Simulation summary

Task: estimate the rev-vdW-DF2 result for the surface reaction N$_{2}$H$_{4}$(ads) → 2 NH$_{2}$(ads) on Rh(111) with 1.9 preadsorbed acetylacetonate ligands per nm² (1.57 nm² cell, acac: acetylacetonate).
Answer: nitrogen–nitrogen distance in the transition structure (bond being broken) 2.34 Å, transition-state imaginary-mode wavenumber with immobile slab atoms, sign dropped 167 1/cm, q$_{Bader}$(ads) at the TS -0.11 e and zero-point energy correction to the forward activation energy -0.16 eV

Q: What does rev-vdW-DF2 give for NHNH* dissociation to 2 NH* on Ni(111)?
A: The nitrogen–nitrogen distance in the transition structure (bond being broken) is 1.72 Å, the transition-state imaginary-mode wavenumber with immobile slab atoms, sign dropped is 567 1/cm, the q$_{Bader}$(ads) at the TS is -0.81 e and the zero-point energy correction to the forward activation energy is -0.08 eV.

Q: What does rev-vdW-DF2 give for N$_{2}$(ads) → 2 N(ads) on Ir(111) with 13.6 preadsorbed F atoms per nm² (1.03 nm² surface supercell) (remark: the barrier may be too high, as the path starts above the reactants' lowest state)?
A: The nitrogen–nitrogen distance in the transition structure (bond being broken) is 1.88 Å, the transition-state imaginary-mode wavenumber with immobile slab atoms, sign dropped is 404 1/cm, the q$_{Bader}$(ads) at the TS is -0.38 e and the zero-point energy correction to the forward activation energy is -0.07 eV.

Task: estimate the rev-vdW-DF2 result for the reaction N2* → 2 N* on Al-terminated θ-CuAl2(001).
Answer: nitrogen–nitrogen distance in the transition structure (bond being broken) 2.01 Å, transition-state imaginary-mode wavenumber with immobile slab atoms, sign dropped 359 1/cm, q$_{Bader}$(ads) at the TS -3.25 e and zero-point energy correction to the forward activation energy -0.04 eV

Q: What does rev-vdW-DF2 give for dissociation of adsorbed N$_{2}$ into 2 N adatoms on the Al-terminated Al$_{3}$Ti(110) surface?
A: The nitrogen–nitrogen distance in the transition structure (bond being broken) is 1.81 Å, the transition-state imaginary-mode wavenumber with immobile slab atoms, sign dropped is 458 1/cm, the q$_{Bader}$(ads) at the TS is -3.26 e and the zero-point energy correction to the forward activation energy is -0.05 eV.

Task: estimate the rev-vdW-DF2 result for the reaction NH2N* → NH2* + N* on W(110).
Answer: nitrogen–nitrogen distance in the transition structure (bond being broken) 1.79 Å, transition-state imaginary-mode wavenumber with immobile slab atoms, sign dropped 533 1/cm, q$_{Bader}$(ads) at the TS -1.11 e and zero-point energy correction to the forward activation energy -0.08 eV

Q: What does rev-vdW-DF2 give for dissociation of adsorbed N$_{2}$ into 2 N adatoms on the Al-terminated Al$_{3}$Ta(110) surface?
A: The nitrogen–nitrogen distance in the transition structure (bond being broken) is 1.79 Å, the transition-state imaginary-mode wavenumber with immobile slab atoms, sign dropped is 456 1/cm, the q$_{Bader}$(ads) at the TS is -3.17 e and the zero-point energy correction to the forward activation energy is -0.04 eV.

Q: What does rev-vdW-DF2 give for the reaction N2* → 2 N* on Mo/N-terminated β-Mo2N(001) (remark: the barrier may be too low, as DFT didn't follow the whole path)?
A: The nitrogen–nitrogen distance in the transition structure (bond being broken) is 2.15 Å, the transition-state imaginary-mode wavenumber with immobile slab atoms, sign dropped is 153 1/cm, the q$_{Bader}$(ads) at the TS is -1.73 e and the zero-point energy correction to the forward activation energy is -0.06 eV.

Q: What does rev-vdW-DF2 give for N$_{2}$H$_{4}$* dissociation to 2 NH$_{2}$* on Mo(110) pre-covered with 10.7 F atoms/nm² (1.12 nm² surface supercell) (remark: the layer has a lower arrangement that the search missed)?
A: The nitrogen–nitrogen distance in the transition structure (bond being broken) is 1.93 Å, the transition-state imaginary-mode wavenumber with immobile slab atoms, sign dropped is 489 1/cm, the q$_{Bader}$(ads) at the TS is -0.11 e and the zero-point energy correction to the forward activation energy is -0.14 eV.

Q: What does rev-vdW-DF2 give for NH$_{2}$N(a) → NH$_{2}$(a) + N(a) on the Ru(0001) facet?
A: The nitrogen–nitrogen distance in the transition structure (bond being broken) is 1.87 Å, the transition-state imaginary-mode wavenumber with immobile slab atoms, sign dropped is 408 1/cm, the q$_{Bader}$(ads) at the TS is -0.78 e and the zero-point energy correction to the forward activation energy is -0.09 eV.